Computed values

a-GeO<sub>2</sub>, reaction Ge-O + HBr → Ge-Br + H-O of one molecule with one Ge-O bond, at one 1.74 Å bond picked for a low transition state, with the attacked Ge bonded to 4 O, and the leaving O to 2 Ge at an angle of 131° to the bond; r²SCAN on r²SCAN+rVV10 geometries (remark: the same calculation in r2SCAN+rVV10 missed its lab check on reaction energies; a learned potential made the glass; the attacked bond doesn't fully break); reaction energy relative to the gas-phase molecule and the pristine glass (negative = exothermic) -0.03 eV
a-SrTiO<sub>3</sub>, reaction Ti-O + HCl → Ti-Cl + H-O of one molecule with one Ti-O bond, at one 1.79 Å bond picked for a low transition state, with the attacked Ti bonded to 5 O, and the leaving O to 2 Ti and 1 Sr at angles of 106° and 157° to the bond; r²SCAN+rVV10 (remark: this method missed its lab check on reaction energies; a learned potential made the glass; other bonds change too; the search is unsure in glasses with a metal; the molecule falls apart with no barrier; the attacked bond doesn't fully break); reaction energy relative to the gas-phase molecule and the pristine glass (negative = exothermic) -0.93 eV
CH<sub>3</sub>C(CH<sub>3</sub>)O(ads) → CH<sub>3</sub>C(CH<sub>2</sub>)O(ads) + H(ads) on the W(110) surface; rev-vdW-DF2 (remark: not checked against measurements); Δ<sub>r</sub>E for separately adsorbed species -0.73 eV
reaction Ru(chd)(CO)3* + O* → Ru(CO)3* + cyclo[CH(O)CH2CH2CHCHCH]* on Ru(10-11), chd: 1,3-cyclohexadiene; r²SCAN+rVV10//rev-vdW-DF2 (remark: this method puts whole depositions too far uphill; a ligand is bound by another atom than usual); Δ<sub>r</sub>E for separately adsorbed species 0.67 eV
AlHI* → AlH* + I* step on the (101) face of Al/Cu-terminated θ-CuAl<sub>2</sub>; RPBE//rev-vdW-DF2 (remark: this method puts whole depositions too far uphill); Δ<sub>r</sub>E for separately adsorbed species -0.04 eV
N(CH<sub>3</sub>)<sub>2</sub> ligand dissociation on Al/Ru-terminated RuAl(110) (Al(N(CH<sub>3</sub>)<sub>2</sub>)Cl* → AlCl* + N(CH<sub>3</sub>)<sub>2</sub>*); optB88-vdW//rev-vdW-DF2 (remark: this method puts whole depositions too far uphill); Δ<sub>r</sub>E for separately adsorbed species 0.33 eV
a-HfSiO<sub>4</sub>, reaction Si-O + H2S → Si-SH + H-O of one molecule with one Si-O bond, mean over 3 typical bonds; r²SCAN on r²SCAN+rVV10 geometries (remark: the same calculation in r2SCAN+rVV10 missed its lab check on reaction energies; a learned potential made the glass; the search is unsure in glasses with a metal); reaction energy relative to the gas-phase molecule and the pristine glass (negative = exothermic) 1.74 eV
SiO<sub>2</sub>(101) (α-cristobalite, 4.9 single silanols/nm²), reaction O-Y(C5H5)2* + H2O → O-Y(C5H5)(OH)* + CpH (co-reactant's ligand exchange; following O-H* + YCp3 → O-Y(C5H5)2* + CpH; the grafted Y is bonded to one O and one OH of the surface), 1.63 nm² cell; rev-vdW-DF2//r²SCAN+rVV10 (remark: not checked against measurements); reaction energy from separated reactants to separated products 0.73 eV; reaction energy from separated reactants to separated products at the most favorable site found -0.10 eV; energy of the adsorbed products relative to the separated reactants, prior to desorption -0.32 eV; energy required to desorb the gaseous product 1.05 eV
Si<sub>3</sub>H<sub>8</sub>(ads) → SiH<sub>3</sub>SiHSiH<sub>3</sub>(ads) + H(ads) on Mo<sub>3</sub>Si(110) (Si termination, Br precoverage 7.4 nm⁻²), 1.35 nm² cell; RPBE//rev-vdW-DF2 (remark: not checked against measurements; it may split as it lands; the layer rearranges into a higher form than its reference, and a lower one may exist); Δ<sub>r</sub>E for separately adsorbed species 1.91 eV
HCOOH* → COOH* + H* on EtCp-precovered Mo(110) (2.3 EtCp/nm²), 1.75 nm² cell; r²SCAN+rVV10//rev-vdW-DF2 (remark: not checked against measurements); Δ<sub>r</sub>E for separately adsorbed species -0.54 eV
amorphous TiSi2O6, reaction Ti-O + NH3 → Ti-NH2 + H-O of one molecule with one Ti-O bond, at one 1.79 Å bond picked as typical, with the attacked Ti bonded to 5 O, and the leaving O to 2 Ti at an angle of 120° to the bond; rev-vdW-DF2 on r²SCAN+rVV10 geometries (remark: the same calculation in r2SCAN+rVV10 missed its lab check on reaction energies; a learned potential made the glass; other bonds change too; the search is unsure in glasses with a metal; the attacked bond doesn't fully break); reaction energy relative to the gas-phase molecule and the pristine glass (negative = exothermic) 0.45 eV
CH<sub>2</sub>C(C)O* → CH<sub>2</sub>CC* + O* on Al/Cu-terminated η2-CuAl(001) (axes b < c < a); r²SCAN+rVV10//rev-vdW-DF2 (remark: not checked against measurements); Δ<sub>r</sub>E for separately adsorbed species 0.14 eV
dissociation of adsorbed HI into adsorbed H and I on Rh(111) with 7.0 preadsorbed Cl atoms per nm², 1.01 nm² cell; RPBE//rev-vdW-DF2 (remark: not checked against measurements; an adsorbed state may be short-lived); Δ<sub>r</sub>E for separately adsorbed species -0.87 eV
rutile SnO<sub>2</sub>(110) fluorinated to a coverage of 9.3 F atoms/nm², ligand transfer F* + Si(CH3)4 → CH3* + SiF(CH3)3, which hands CH3 to a top Sn atom (originally bonded to 5 O and 1 F), 1.29 nm² cell; HSE06-D3(BJ)//r²SCAN+rVV10 (remark: not checked against measurements; sensitive to the slab's thickness; the product has a lower form); reaction energy from the separated reactants to the separated products 0.67 eV; energy change on desorption of the gaseous product 1.49 eV
Co(CH<sub>2</sub>CCH<sub>2</sub>)(CO)<sub>2</sub>* fragmentation step giving Co(CH<sub>2</sub>CCH<sub>2</sub>)(CO)* + CO* on an Co(0001) slab; r²SCAN+rVV10//rev-vdW-DF2 (remark: this method puts whole depositions too far uphill; its magnetic state may differ from rev-vdW-DF2's); Δ<sub>r</sub>E for separately adsorbed species -0.28 eV
reaction CuCl* + Si(CH3)3* → Cu* + SiCl(CH3)3* on Cu(111); rev-vdW-DF2 (remark: this method puts whole depositions too far uphill); Δ<sub>r</sub>E for separately adsorbed species 0.19 eV
Si(100)-(2×1), with one H on each dimer atom, etch step (*Si)2(*SiH)SiF + F(g) → (*Si)(*SiH)SiF2 + *Si• (F• breaking the Si-Si back bond), 1.18 nm² cell; HSE06-D3(BJ)//r²SCAN+rVV10 (remark: not checked against measurements); ΔE<sub>rxn</sub> (separated reactants → product) -3.52 eV
SiH<sub>2</sub>Cl<sub>2</sub>(ad) → SiH<sub>2</sub>Cl(ad) + Cl(ad) on Ni/Si-terminated NiSi(111) precovered with CH<sub>2</sub>CHCH<sub>2</sub> at 1.7 × 10¹⁴ cm⁻², 1.16 nm² cell; optB88-vdW//rev-vdW-DF2 (remark: not checked against measurements); Δ<sub>r</sub>E for separately adsorbed species -1.38 eV
reaction Ni(tmeda)(CH3)Cl* + H* → Ni(tmeda)Cl* + CH4* on Al-terminated NiAl(100), tmeda: tetramethylethylenediamine; rev-vdW-DF2 (remark: this method puts whole depositions too far uphill; a bond is so stretched that an adsorbate may be little more than its pieces); Δ<sub>r</sub>E for separately adsorbed species -0.69 eV
surface reaction H<sub>2</sub>O* + F* ⟶ HF* + OH* on the Ir(100) slab; optB88-vdW//rev-vdW-DF2 (remark: not checked against measurements); Δ<sub>r</sub>E for separately adsorbed species 0.04 eV
a-La<sub>2</sub>Si<sub>2</sub>O<sub>7</sub>, reaction Si-O + H2S → Si-SH + H-O of one molecule with one Si-O bond, at one 1.58 Å bond picked for a low product, with the attacked Si bonded to 4 O, and the leaving O to 1 Si and 2 La at angles of 103° and 147° to the bond; r²SCAN+rVV10 (remark: this method missed its lab check on reaction energies; a learned potential made the glass; other bonds change too; the search is unsure in glasses with a metal; the molecule falls apart with no barrier; the attacked bond doesn't fully break); reaction energy relative to the gas-phase molecule and the pristine glass (negative = exothermic) 0.59 eV
β-Si<sub>3</sub>N<sub>4</sub>(0001) slab capped with 6.0 NH<sub>2</sub>/nm² and 6.0 NH/nm², etch step (*N)2(*NH)GeF + HCl(g) → (*N)2GeClF···*NH2 (HCl adding across the Ge-N back bond (to *NH); Ge in place of the reacting Si atom), 1.50 nm² cell; HSE06-D3(BJ)//r²SCAN+rVV10 with a CCSD(T) cluster correction (remark: not checked against measurements); ΔE (separated reactants → product) 0.13 eV
the reaction Co(CO)2* → Co(CO)* + CO* on Al/Co-terminated CoAl(110) precovered with 6.6 CO per nm², 0.91 nm² cell; r²SCAN+rVV10//rev-vdW-DF2 (remark: this method puts whole depositions too far uphill; the energy of spin polarization is rev-vdW-DF2's; the program warned about an electronic state; the layer rearranges into a higher form than its reference, and a lower one may exist; the slab's lower magnetic state isn't used); Δ<sub>r</sub>E for separately adsorbed species 0.24 eV
reaction Al(CH3CH(CH2)CH3)(Me-amd)* → Al(Me-amd)* + CH3CH(CH2)CH3* on Al-terminated Ni2Al3(10-11), Me-amd: N,N'-dimethylacetamidinate; rev-vdW-DF2 (remark: this method puts whole depositions too far uphill); Δ<sub>r</sub>E for separately adsorbed species 0.22 eV